{"compound": "TlBa2SbO6", "space_group": "Fm-3m", "method": "r²SCAN", "theoretical density [g cm⁻³]": 7.76, "E_compound − E_competing phases [meV per atom]": -56, "atomisation energy per atom [eV per atom]": 4.68}
{"compound": "sodium barium iridium hydride (NaBaIrH6)", "space_group": "F-43m", "method": "HSE06", "calculated band gap [eV]": 4.55}
{"compound": "YThTeBr5", "space_group": "Pm", "method": "rev-vdW-DF2", "V/N [Å3/atom]": 30.4}
{"compound": "manganese vanadium oxide (Mn2VO4)", "space_group": "Imma", "method": "r2SCAN+U", "maximum local magnetic moment [Bohr magnetons]": 4.10, "saturation magnetization [T]": 0.00, "energy of the lowest non-ferromagnetic order relative to the ferromagnetic state [meV per magnetic atom]": -8}